Calculated properties

Q: What does DFT (PBEsol) give for Ti at the Pt position in PtTe₂ (P3̄m1) (11.1% Ti-doped) (remark: doubtful: it relaxed to a cell whose proportions differ from the given one's by over 8%)?
A: The density of states within about 0.4 eV of the Fermi level is 0.413 states/eV per atom.

Q: What does DFT (PBEsol) give for Te at the Ga position in InGaO₃ II (12.5% Te-doped) (remark: doubtful: the cell isn't fully relaxed)?
A: The calculated widest gap near the Fermi level is 0.965 eV and the calculated gap between filled and empty levels is 0.000 eV.
Experimentally, undoped InGaO3 (β-Ga2O3 type, C2/m) has a band gap of 3.3 eV (approximate).

Task: estimate the PET-OMAD-S (machine-learned potential) result for S at the Sb position in In₃AlAs₃Sb (Pmm2) (substitution level 1/4).
Answer: substitution energy -1.00 eV

Task: estimate the DFT (PBEsol) result for Sb at the Pt position (site 2 of 3) in PtS (P4₂/m) (substitution level 1/16).
Answer: calculated gap between filled and empty levels 0.000 eV

Q: What does DFT (r2SCAN) give for the (001) surface plane of V₂TiO₅ (Cmcm) (d_slab = 14.6 Å)?
A: The electron affinity is 3.59 eV.

Task: estimate the MACE-MPA-0 (machine-learned potential) result for Cu₂ZnIn₂SeS₄ (Cm).
Answer: transverse speed of sound in a polycrystal 2.232 km/s and elastic Debye temperature 264.9 K

Task: estimate the OFR2 result for a neutral Zn vacancy defect (next to 1 Ag, 1 Hf and 12 Zn) in HfAgZn₁₄ (Amm2) (32 atoms/cell).
Answer: density of states within about 0.4 eV of the Fermi level 0.316 states/eV per atom

Q: What does DFT (r2SCAN) give for neutral C on the Ge site (site 5 of 6) in Sn₂Si₅CGe₆ (P1) (28 atoms/cell)?
A: The calculated gap between filled and empty levels is 0.000 eV.